Acetic acid adsorbed on a-TiO₂ with an OH site density of 4.1 sites/nm² (1.46 nm² supercell, gas pressure 10 Pa) was studied in transition-state theory on ωB97M-V//r2SCAN+rVV10 (remark: not checked against measurements; one patch of a glass that a learned potential made), where its log10 of the equilibrium fractional coverage by the intact molecule, ignoring reactions (250 °C) equals -2.2.